Compound & Space group & System & Functional & Remark & Result \\
\hline
Zr4NbPd3 & P4/mmm & (110) surface, 12.0 Å film & r²SCAN & - & mean distance to the nearest neighbour 2.788 Å; distance between the film's outermost nuclei 9.999 Å; shortest distance between two atoms 2.706 Å \\
Zr$_2$TiS$_3$Se$_3$ & No. 8 & 2D slab, 2-layer slab & HSE06+D3 & - & mean distance to the nearest neighbour 2.518 Å; height between the outermost atoms 9.466 Å; mean spacing of the layers 6.220 Å \\
Ca$_3$Pd$_4$Bi$_2$ (110) surface & No. 12 & t$_{film}$ = 8.4 Å & r²SCAN & - & mean distance to the nearest neighbour 2.796 Å; distance between the film's outermost nuclei 7.089 Å; shortest distance between two atoms 2.699 Å \\
YbNiGa (001) surface & No. 62 & t$_{film}$ = 7.3 Å & r²SCAN & - & mean distance to the nearest neighbour 2.540 Å; distance between the film's outermost nuclei 6.395 Å; shortest distance between two atoms 2.370 Å \\
Ca2Pd2Bi & C2/c & (010) surface, 11.3 Å film & r²SCAN & - & mean distance to the nearest neighbour 2.785 Å; distance between the film's outermost nuclei 9.781 Å; shortest distance between two atoms 2.639 Å \\
Ti$_2$PSe$_2$ & No. 166 & 2D slab, 3-layer slab & r²SCAN+D3(BJ) & - & mean distance to the nearest neighbour 2.501 Å; height between the outermost atoms 23.83 Å; mean spacing of the layers 8.940 Å \\
YAuCuSi$_2$ (100) surface & No. 119 & t$_{film}$ = 10.1 Å & r²SCAN & - & mean distance to the nearest neighbour 2.510 Å; distance between the film's outermost nuclei 8.580 Å; shortest distance between two atoms 2.300 Å \\
Co$_3$Zn (11$\bar{2}$0) surface & No. 166 & t$_{film}$ = 3.8 Å & GGA-PBEsol & - & mean distance to the nearest neighbour 2.333 Å; distance between the film's outermost nuclei 2.719 Å; shortest distance between two atoms 2.207 Å \\
beta-TaNO & P21/c & (110) surface, 7.0 Å film & HSE & - & mean distance to the nearest neighbour 1.964 Å; distance between the film's outermost nuclei 5.684 Å; shortest distance between two atoms 1.867 Å \\
Ti$_4$AlSiN$_2$ (11$\bar{2}$0) surface & No. 187 & t$_{film}$ = 4.4 Å & r²SCAN & - & mean distance to the nearest neighbour 2.138 Å; distance between the film's outermost nuclei 2.912 Å; shortest distance between two atoms 1.924 Å \\
TaCrGe (10$\bar{1}$0) surface & No. 189 & t$_{film}$ = 17.4 Å & GGA-PBEsol & - & mean distance to the nearest neighbour 2.489 Å; distance between the film's outermost nuclei 15.95 Å; shortest distance between two atoms 2.355 Å \\
ScAuZnAl & - & (110) film, about 9 Å thick, with Cd for the outermost Zn & GGA-PBEsol & - & mean distance to the nearest neighbour 2.710 Å; height between the outermost atoms 8.422 Å; distance from a replaced site to the nearest atom of the rest of the film 2.802 Å \\
Ru5Co3 & P3m1 & (11-20) surface, 6.6 Å film & GGA-PBEsol & - & mean distance to the nearest neighbour 2.453 Å; distance between the film's outermost nuclei 5.209 Å; shortest distance between two atoms 2.302 Å \\
CoCu$_5$Sn$_6$ (11$\bar{2}$0) surface & No. 148 & t$_{film}$ = 7.0 Å & r²SCAN & - & mean distance to the nearest neighbour 2.498 Å; distance between the film's outermost nuclei 5.686 Å; shortest distance between two atoms 2.452 Å \\
VIrCuGa & - & (110) surface slab, approx. thickness 10 Å, Mn instead of the outermost Cu & GGA-PBEsol & doubtful & mean distance to the nearest neighbour 2.472 Å; height between the outermost atoms 8.902 Å; distance from a replaced site to the nearest atom of the rest of the film 2.366 Å \\
Ti$_4$SnTe$_8$ (001) surface & No. 216 & t$_{film}$ = 5.6 Å & GGA-PBEsol & - & mean distance to the nearest neighbour 2.738 Å; distance between the film's outermost nuclei 3.386 Å; shortest distance between two atoms 2.678 Å \\
CsGdTe$_4$ (100) surface & No. 125 & t$_{film}$ = 10.2 Å & GGA-PBEsol & - & mean distance to the nearest neighbour 3.025 Å; distance between the film's outermost nuclei 8.735 Å; shortest distance between two atoms 2.800 Å \\
CoNi$_2$B (110) surface & No. 63 & t$_{film}$ = 12.9 Å & GGA-PBEsol & - & mean distance to the nearest neighbour 1.990 Å; distance between the film's outermost nuclei 12.02 Å; shortest distance between two atoms 1.896 Å \\
PdAg4Sn & - & (100) film, about 9 Å thick (on the ordered crystal's own axes), with Ni for the outermost Ag & GGA-PBEsol & - & mean distance to the nearest neighbour 2.575 Å; height between the outermost atoms 5.579 Å; distance from a replaced site to the nearest atom of the rest of the film 2.560 Å \\
BaPdZnAl & R3m & (11-20) surface, 4.4 Å film & r²SCAN & - & mean distance to the nearest neighbour 2.686 Å; distance between the film's outermost nuclei 2.638 Å; shortest distance between two atoms 2.431 Å \\
BaGaSbF & P4/nmm & (100) surface, 4.8 Å film & r²SCAN & - & mean distance to the nearest neighbour 2.634 Å; distance between the film's outermost nuclei 2.889 Å; shortest distance between two atoms 2.507 Å \\
dithallium oxide & No. 166 & 2D slab, 2-layer slab & rev-vdW-DF2 & - & mean distance to the nearest neighbour 2.551 Å; height between the outermost atoms 9.473 Å; mean spacing of the layers 6.430 Å \\
Pt$_3$GeBi$_5$ (10$\bar{1}$0) surface & No. 157 & t$_{film}$ = 5.7 Å & r²SCAN & - & mean distance to the nearest neighbour 2.598 Å; distance between the film's outermost nuclei 3.580 Å; shortest distance between two atoms 2.439 Å \\
La$_4$SnSe$_3$ (100) surface & No. 139 & t$_{film}$ = 6.1 Å & r²SCAN & - & mean distance to the nearest neighbour 3.050 Å; distance between the film's outermost nuclei 3.668 Å; shortest distance between two atoms 3.006 Å \\
GaAlBi$_2$ (11$\bar{2}$0) surface & No. 160 & t$_{film}$ = 4.5 Å & r²SCAN & - & mean distance to the nearest neighbour 2.711 Å; distance between the film's outermost nuclei 2.896 Å; shortest distance between two atoms 2.706 Å \\
Ca$_5$ZnO$_6$ (010) surface & No. 12 & t$_{film}$ = 5.0 Å & HSE & - & mean distance to the nearest neighbour 2.244 Å; distance between the film's outermost nuclei 3.119 Å; shortest distance between two atoms 2.182 Å \\
BiSb3Te6 & - & (010) film, about 8 Å thick (on the ordered crystal's own axes), with S for the outermost Te & GGA-PBEsol & - & mean distance to the nearest neighbour 2.807 Å; height between the outermost atoms 7.043 Å; distance from a replaced site to the nearest atom of the rest of the film 2.560 Å \\
V$_3$Cr$_2$Ru (110) surface & No. 123 & t$_{film}$ = 4.1 Å & r²SCAN & - & mean distance to the nearest neighbour 2.362 Å; distance between the film's outermost nuclei 1.992 Å; shortest distance between two atoms 2.339 Å \\
Tl$_2$ZrBr$_6$ & No. 148 & 2D slab, 2-layer slab & r²SCAN+rVV10 & - & mean distance to the nearest neighbour 2.779 Å; height between the outermost atoms 8.936 Å; mean spacing of the layers 5.842 Å \\
TiPdAu (100) surface & No. 107 & t$_{film}$ = 8.3 Å & r²SCAN & - & mean distance to the nearest neighbour 2.634 Å; distance between the film's outermost nuclei 6.848 Å; shortest distance between two atoms 2.530 Å \\
IrPdSi2 & P21/m & (001) surface, 12.1 Å film & r²SCAN & - & mean distance to the nearest neighbour 2.393 Å; distance between the film's outermost nuclei 10.69 Å; shortest distance between two atoms 2.351 Å \\
ZrTiZnGa (100) surface & No. 119 & t$_{film}$ = 8.3 Å & r²SCAN & - & mean distance to the nearest neighbour 2.779 Å; distance between the film's outermost nuclei 6.375 Å; shortest distance between two atoms 2.725 Å \\